With r2SCAN meta-GGA, we obtain for Ti$_\text{Hf}$–F$_\text{i}$ in monoclinic HfO$_2$ (q = -1) a Hf Bader charge (one atom, 3.7 Å from the defect center) of 2.67 e, an O Bader charge (one atom, 4.6 Å from the defect center) of -1.35 e and a Hf Bader charge (one atom, 5.3 Å from the defect center) of 2.65 e.